Simulation summary

hydrogen-terminated 4H-SiC(11-20) surface, neutral S atom on C's site, lateral cell size 1.07 nm²
functional: r²SCAN+rVV10
remark: this method missed its lab check; includes a rearrangement of the surface
segregation energy from the fifth atomic layer to the fourth atomic layer (negative if favourable): -0.01 eV